First-principles data

r2SCAN gives 1.3×10²¹ cm⁻³ Sb-doped SiC (polytype 4H, P63mc, C-site dopant fraction 2.78%) (periodic array of neutral dopants, site beside 4 Si (hexagonal), at the undoped r2SCAN lattice, site symmetry 3m) (remark: not checked against measurements; another form is close in energy, and other methods may prefer it) a fractional change in the c lattice constant if the supercell were relaxed of 1.099 %, a relative linear expansion perpendicular to c expected on cell optimization of 1.023 %, a dopant lattice expansion coefficient β = (Δa/a)/N of 7.80 Å³ and a calculated band gap change due to dopant-induced lattice strain alone of -0.002 eV.